CH3_ad → CH2_ad + H_ad on Mo(110) with a pre-existing CH3 adlayer of density 7.1 nm⁻², 1.12 nm² cell / r2SCAN+rVV10//rev-vdW-DF2 (remark: the same calculation in rev-vdW-DF2 missed its lab check on clean surfaces' barriers; the layer rearranges into a higher form than its reference, and a lower one may exist) / Ea of the reverse step, with the products adsorbed apart as the reference 1.09 eV
β-Si3N4(0001) with 6.0 NH2 and 6.0 NH per nm², etch step (*N)2(*NH)SiF + HF(g) → (*N)2SiF2···*NH2 (HF adding across the Si-N back bond (to *NH); biaxially strained by +2%), 1.56 nm² cell / r2SCAN+rVV10 (remark: charges from the smooth valence density) / Bader charge of the reacting Si atom at the transition state 3.12 e / Bader charge of the reacting N atom at the transition state -1.89 e / Bader charge of the reacting F atom at the transition state -0.83 e / Bader charge of the reacting H atom at the transition state 0.57 e
a-InZnO (In:Zn = 5:1), O atom (neighbours In at 2.12 Å (which has 5 O), In at 2.23 Å (6 O), In at 2.40 Å (6 O), In at 2.43 Å (6 O); 1.73 Å from the defect) at an O vacancy holding one H (charge +1; as H on metal; the missing O was bonded to 4 In; nearest metals In at 2.2 Å, In at 2.3 Å, In at 2.5 Å, In at 2.7 Å and Zn at 2.9 Å) / HSE06 on r2SCAN geometries (remark: such values missed their lab check; a learned potential made the glass; the sign means little, as η is near 1) / ¹⁷O quadrupole coupling constant (C_Q) 1.48 MHz / EFG tensor asymmetry 0.96
short-circuited metal-insulator-metal stack (metal: Rh(111), insulator: wurtzite AlN(0001)), 8 cation planes thick, fcc Rh strained to fit the film, abrupt single-domain model / PBEsol in Quantum ESPRESSO on r2SCAN+rVV10 geometries (remark: not checked against measurements) / through-thickness electric field in the film (positive along P, negative against it) -0.3 MV/cm